HISS run on V_O near the a-SiO2/a-InGaZnO4 interface, model 2, at a depth of 2.9 Å in amorphous SiO2 from interface 1, 2-fold coordinated by Si, E_F = E_VBM of a-InGaZnO4, relative to molecular O2 (remark: one site in one model; includes a wider rearrangement of the stack; the carrier is trapped on other atoms nearby; not checked against measurements) finished: defect formation energy in charge state 0 = 3.44 eV
binary-encounter-Bethe (BEB) theory on Hartree-Fock orbitals with an ωB97M-V threshold run on gaseous CuCl(CNMe), name: chloro(methyl isocyanide)copper (remark: not checked against measurements; its ionization threshold is unsure; Hartree-Fock's electronic state may differ from DFT's) finished: electron-impact TICS at 10 eV = 0.276 Å², electron-impact TICS at 12 eV = 1.00 Å², electron-impact TICS at 15 eV = 2.14 Å², electron-impact TICS at 20 eV = 4.17 Å², electron-impact TICS at 30 eV = 7.47 Å², electron-impact TICS at 50 eV = 10.6 Å²